{"formula": "polar Pca2₁ phase of HfO2 with 6.25 cat.% Sn", "case": "(111) thin film under +2% epitaxial strain, equal biaxial, one Hf30Sn2O64 SQS supercell, single-domain, Cartesian 1 along the longest lattice vector of the polar cell, 3 along +P with fluorite as the zero of polarization", "xc": "DFT (PBEsol)", "remark": "not checked against measurements", "d33,eff of a clamped film along the film normal [pm/V]": -1.62}
{"formula": "O vacancy in amorphous In–Zn–O with a cation ratio In:Zn of 2:1", "xc": "HISS", "remark": "a learned potential made the glass; not checked against measurements", "σ(E_m) for long-range migration from the deepest site, over samples, q = +2 [eV]": 0.22}